| Crystal | Space group | System | Method | Remark | Result |
|---|---|---|---|---|---|
| TiO2 (anatase) (101) surface, clean before treatment, with O loss of 1.7 atoms/nm² compensated by 2 Cl per lost O | - | reaction O(surface) + Cl2(g) → 2 Cl(surface) + 1/2 O2(g), periodic surface cell, 1.16 nm² in area | r²SCAN+rVV10 | not checked against measurements | average reaction energy from zero to this coverage -0.47 eV |
| gaseous S(OH)(OEt) | - | name: ethoxo(hydroxo)sulfur | CCSD(T)//ωB97X-D3(BJ) | not checked against measurements | vertical IE 8.93 eV; adiabatic IE 8.34 eV; EA_ad (rearranged anion structure) 1.22 eV; VDE of the rearranged anion 2.07 eV |
| beta-Si3N4 | P63/m | C incorporated on the Si sublattice complexed with P incorporated on the Si sublattice, charge +1, atom: C with 3 N at 1.38 to 1.41 Å, part of the defect | r²SCAN ΔSCF | such values missed their lab check | C 1s core-level binding energy shift relative to substitutional C on the Si site in charge state 0 -0.06 eV; initial-state component of the C 1s XPS chemical shift, referenced to carbon substituting for silicon in the 0 charge state 0.14 eV; final-state contribution to the C 1s core-level shift relative to C on the Si site in charge state 0 -0.20 eV |
| am-InGaZnO4 with a surface OH concentration of 6.9 per nm² | - | Si atom (bonded to 4 Cl, and to 2 O of the surface) of intact adsorbed SiCl4, adsorption density 0.86 nm⁻² | HSE06 ΔSCF on r²SCAN+rVV10 geometries | not checked against measurements; one small patch, and a learned potential made the glass; the surface is metastable, as it has a lower form; at best metastable, as a reacted form is lower | shift in Si 2p3/2 core ionisation energy relative to silicon attached to 4 Cl in SiCl4 gas -1.83 eV |